Sr4PbS5 in I4/mmm by optB86b-vdW -> computed direct band gap 1.452 eV
Ba4N2HBr in R-3m, (11-20) surface, 6.0 Å film by r²SCAN+D3(BJ)-ATM -> computed direct band gap 1.125 eV
Ag2In2GeO6 in C2/m by LDA -> computed direct band gap 0.698 eV
Al2BP2As in P3m1, (11-20) slab, d_slab = 7.4 Å by PBEsol+D3(BJ) -> computed direct band gap 0.986 eV
Sn2SSe3 in Cm, two-dimensional structure, 2L by PBEsol+D3 -> computed direct band gap 0.885 eV
Na3BrI2 in Immm, (100) slab, d_slab = 11.0 Å by TASK (remark: doubtful: the result may have an error that comes from the set-up or the analysis) -> computed direct band gap 5.880 eV
CaIn2Ir4Ge4 in I-42m by r²SCAN+D3(BJ) -> computed direct band gap 0.690 eV
Mg8SiSn3 in Pm-3m by HSE06 -> computed direct band gap 0.334 eV